Simulation summary

r2SCAN+rVV10 predicts that the band of the rock of CH3 bonded to Si (mixed with the antisymmetric Si-C stretch of CH3 bonded to Si; the 2nd highest in wavenumber of 3 such; 2 modes per cell) at the reacting site before the step O-SiMe3* + HfCl4 → O-HfCl3* + SiMe3Cl (earlier: SiMe3(NMe2) binds at O-H and loses NMe2 as HNMe2) on hydroxylated (101) face of α-cristobalite SiO2 with 4.9 OH nm⁻² present as single silanols (in-plane cell area of 1.6 nm²) (remark: not checked against measurements) has an infrared intensity (per cell, field normal to the surface) of 0.2 km/mol.